{"formula": "LaFAt2", "sg": "R3m, #160", "xc": "r²SCAN+D3(BJ)", "ΔH_f [eV/atom]": -2.75}
{"formula": "BaPdSn3", "sg": "I4mm, #107", "xc": "r2SCAN", "ΔH_f [eV/atom]": -0.68}